Within r2SCAN+U, orthorhombic K₂NaCoF₆ (No. 71) is found to have a density of 3.25 g cm⁻³ and an energy relative to competing phases of -34 meV/atom.
Within r²SCAN, tetragonal Sr₃Mn₂Ni₄As₆ (No. 139) is found to have a calculated Eg of 0.0 eV.
GdCdAlTiO6 (P21) was studied in r2SCAN+U, where its magnetic moment per atom equals 0.0 μB per atom.
K6TiTe4 (Pmn21) was studied in r²SCAN (remark: the magnetic order is undecided), where its magnetic moment per atom equals 0.2 μB per atom.
Within r2SCAN+U+rVV10, tetragonal Cs₂PbCrCl₆ (No. 139) (remark: the magnetic order is undecided) is found to have a magnetic moment per atom of 0.0 μB per atom.
Within GGA-PBE, AgInS2 (Cm) is found to have a magnetic moment per atom of 0.0 μB per atom.
Within GGA-PBE, hexagonal KPbAs (No. 186) is found to have a density of 5.13 g cm⁻³, an energy relative to competing phases of -36 meV/atom and a cohesion energy of 2.61 eV per atom.
Within GGA-PBE, orthorhombic Rb₂CuSb (No. 63) is found to have a mean atomic volume of 37 Å3/atom.
monoclinic Na₃Fe₅O₉ (No. 15) was studied in r2SCAN+U, where its density equals 3.81 g cm⁻³ and its energy relative to competing phases equals 10 meV/atom.
Within r2SCAN+rVV10, BaAgP (P63/mmc) is found to have an energy relative to competing phases of -62 meV/atom.
cubic Y₂CoCu (No. 225) was studied in GGA-PBE, where its ΔHf equals -0.2 eV per atom.
Within r2SCAN+D4, trigonal CuF (No. 152) is found to have a mean atomic volume of 12 Å3/atom.